Calculations on Na₅S₂Br [P3m1] with an optimally tuned hybrid (PBE-based, with a spin-orbit correction) yield a calculated Eg^dir − Eg (optimally tuned hybrid) of 0.00 eV.
Calculations on Li2PbGeS4 [I-42m] with an optimally tuned hybrid (PBE-based, with a spin-orbit correction) yield a calculated Eg^dir − Eg (optimally tuned hybrid) of 0.04 eV.
With an optimally tuned hybrid (PBE-based, with a spin-orbit correction), we obtain for wurtzite zinc monoxide a calculated Eg^dir − Eg (optimally tuned hybrid) of 0.00 eV.
With an optimally tuned hybrid (PBE-based, with a spin-orbit correction), we obtain for KSb₃O₅ [P2₁/c] a calculated Eg^dir − Eg (optimally tuned hybrid) of 0.04 eV.
With an optimally tuned hybrid (PBE-based, with a spin-orbit correction), we obtain for the cadmium beryllium telluride CdBeTe₂ [I4̄2d] a calculated Eg^dir − Eg (optimally tuned hybrid) of 0.00 eV.
Calculations on the rubidium selenide Rb₂Se₃ [Cmc2₁] with an optimally tuned hybrid (PBE-based, with a spin-orbit correction) yield a calculated Eg^dir − Eg (optimally tuned hybrid) of 0.08 eV.
With an optimally tuned hybrid (PBE-based, with a spin-orbit correction), we obtain for Li2MgSnS4 [I-4] a calculated Eg^dir − Eg (optimally tuned hybrid) of 0.00 eV.
With an optimally tuned hybrid (PBE-based, with a spin-orbit correction), we obtain for CuI (copper monoiodide) [Cmcm] a calculated Eg^dir − Eg (optimally tuned hybrid) of 0.00 eV.
With an optimally tuned hybrid (PBE-based, with a spin-orbit correction), we obtain for Cd2BeSi2O7 [P-421m] a calculated Eg^dir − Eg (optimally tuned hybrid) of 0.12 eV.
Calculations on Pb₂ZrTiO₆ (lead zirconate titanate 50/50) [I4mm] with an optimally tuned hybrid (PBE-based, with a spin-orbit correction) yield a calculated Eg^dir − Eg (optimally tuned hybrid) of 0.46 eV.
Calculations on the rubidium lead mercury bromide Rb₂PbHgBr₆ [Fm3̄m] with an optimally tuned hybrid (PBE-based, with a spin-orbit correction) yield a calculated Eg^dir − Eg (optimally tuned hybrid) of 1.15 eV.
With an optimally tuned hybrid (PBE-based, with a spin-orbit correction), we obtain for Aurivillius-phase SrBi2Ta2O9 [Cmc21] a calculated Eg^dir − Eg (optimally tuned hybrid) of 0.06 eV.
Calculations on NaN₃ (sodium azide) [Pmmn] with an optimally tuned hybrid (PBE-based) yield a calculated Eg^dir − Eg (optimally tuned hybrid) of 0.12 eV, a tuned fraction of short-range exact exchange of 44.6 % and a ⟨r²⟩ − ⟨r⟩² of the Wannier function used for tuning of 2.33 Å².
With an optimally tuned hybrid (PBE-based, with a spin-orbit correction), we obtain for the sodium lead oxide Na₂Pb₂O₃ [I2₁3] a calculated Eg^dir − Eg (optimally tuned hybrid) of 0.02 eV.
Calculations on LiScO₂ (lithium scandium oxide) [I4₁/amd] with an optimally tuned hybrid (PBE-based) yield a calculated Eg^dir − Eg (optimally tuned hybrid) of 0.02 eV, a tuned fraction of short-range exact exchange of 27.5 % and a ⟨r²⟩ − ⟨r⟩² of the Wannier function used for tuning of 1.06 Å².
With an optimally tuned hybrid (PBE-based, with a spin-orbit correction), we obtain for AcMgGeH [P6̄m2] a calculated Eg^dir − Eg (optimally tuned hybrid) of 0.00 eV.
With an optimally tuned hybrid (PBE-based, with a spin-orbit correction), we obtain for InGeS [R3̄m] a calculated Eg^dir − Eg (optimally tuned hybrid) of 0.00 eV.
Calculations on the lithium scandium sulfide LiScS₂ [R3̄m] with an optimally tuned hybrid (PBE-based) yield a calculated Eg^dir − Eg (optimally tuned hybrid) of 1.20 eV, a tuned fraction of short-range exact exchange of 30.2 % and a ⟨r²⟩ − ⟨r⟩² of the Wannier function used for tuning of 2.15 Å².
Calculations on the strontium tungsten oxide Sr₃W₂O₉ [C2/c] with an optimally tuned hybrid (PBE-based, with a spin-orbit correction) yield a calculated Eg^dir − Eg (optimally tuned hybrid) of 0.01 eV.
With an optimally tuned hybrid (PBE-based), we obtain for NaCl-type potassium hydride a calculated Eg^dir − Eg (optimally tuned hybrid) of 0.00 eV, a tuned fraction of short-range exact exchange of 46.8 % and a ⟨r²⟩ − ⟨r⟩² of the Wannier function used for tuning of 1.65 Å².
With an optimally tuned hybrid (PBE-based, with a spin-orbit correction), we obtain for Ca₂InS₂Br₃ [C2/m] a calculated Eg^dir − Eg (optimally tuned hybrid) of 0.00 eV.
Calculations on MgAlSbTe [Pmn2₁] with an optimally tuned hybrid (PBE-based, with a spin-orbit correction) yield a calculated Eg^dir − Eg (optimally tuned hybrid) of 0.00 eV.
With an optimally tuned hybrid (PBE-based, with a spin-orbit correction), we obtain for LuCl3 [P63/mmc] a calculated Eg^dir − Eg (optimally tuned hybrid) of 0.00 eV.
With an optimally tuned hybrid (PBE-based, with a spin-orbit correction), we obtain for Tl₂TeO₃ (thallium(I) tellurite) [P3] a calculated Eg^dir − Eg (optimally tuned hybrid) of 0.82 eV.